Calculated properties

Calculations on the O vacancy neighboring a Ga atom occupying a Mg lattice site in MgO in Fm-3m (charge +1, atom: Mg with 5 O at 2.02 to 2.08 Å, 2.2 Å from the defect) with r²SCAN yield a ground-state q_Bader(Mg) of 1.66 e and a change in Mg Bader charge relative to the perfect crystal of -0.01 e.